Simulation summary

- AgCrOF4 (space group P-1): r2SCAN+U average Bader charge of Ag 1.24 e, average Bader charge of Cr 2.23 e, average Bader charge of O -0.83 e, average Bader charge of F -0.66 e
- Pd5TlTe (space group P4/mmm): DFT (r2SCAN) ωp 3.54 eV, RMS Fermi velocity 4.65 ×10⁵ m/s, ρλ 20.2 ×10⁻¹⁶ Ω m², minimum plasma frequency 3.46 eV, ωp,max 3.69 eV, ρλ along the most favorable axis 20.1 ×10⁻¹⁶ Ω m²
- LaPdCuSb2 (space group P4/nmm): hybrid DFT (HSE06) calculated energy band gap 0.00 eV
- TaFeCoIn (space group F-43m): DFT (r2SCAN) enthalpy of formation -0.04 eV per atom
- Heusler TmPd2In: DFT (r2SCAN) Tm 5d orbital occupancy per atom 2.0, DOS-weighted average of E − EF over occupied Tm 5d states -2.93 eV, Pd 4d orbital occupancy per atom 9.3, DOS-weighted average of E − EF over occupied Pd 4d states -3.29 eV, In 5s orbital occupancy per atom 1.1, DOS-weighted average of E − EF over occupied In 5s states -6.14 eV
- RbErP2O7 (space group P21/c): DFT (r2SCAN) volume 15.9 A^3/atom
- NiZn2Al (space group P63/mmc): DFT (r2SCAN) real part of the relative permittivity at 633 nm 5.0, imaginary dielectric function ε2(633 nm) 14
- Cd2AuPuO6 (space group C2/m): DFT (r2SCAN) dNN(Pu–O) 1.89 angstrom, dNN(Au–O) 1.99 angstrom, dNN(Cd–O) 2.18 angstrom